vdW-DF-cx gives Ga1 O4 Os1 [P2₁/c, monoclinic] ((100) in-plane biaxial strain of -1%) a DOS near EF (about ±0.4 eV) of 0.545 states/eV per atom.